According to r²SCAN, orthorhombic CuCrRhSe4 (Imma) has a mean Bader atomic volume of copper of 14.9 Å3, a mean Bader atomic volume of chromium of 10.5 Å3, a mean Bader atomic volume of rhodium of 15.4 Å3 and a mean Bader atomic volume of selenium of 24.2 Å3.
At the r²SCAN level, orthorhombic NiPdAuIn (Pmmm) shows an occupation n_3d per Ni atom of 9.0, a nickel 3d band centre (filled states only, Fermi level at zero) of -1.09 eV, an occupation n_4d per Pd atom of 9.4, a palladium 4d band centre (filled states only, Fermi level at zero) of -3.09 eV, an occupation n_5d per Au atom of 9.6 and a gold 5d band centre (filled states only, Fermi level at zero) of -4.88 eV.
According to r²SCAN+rVV10, C3H6N2O2S (P21/c) has an energy above the convex hull of 96 meV atom⁻¹, a cohesive energy of the solid of 4.44 eV atom⁻¹ and a ρ of 1.69 g/cm³.
According to r²SCAN, monoclinic Y2ScCrS6 (P21/c) has a bulk modulus divided by modulus of rigidity of 1.95, a speed of longitudinal sound waves of 6.14 km s⁻¹, a sound velocity vT (shear mode) of 3.38 km s⁻¹, a mean sound velocity vm of 3.77 km s⁻¹, a T_Debye of 413 K and a minimum phonon thermal conductivity of 0.97 W/m-K.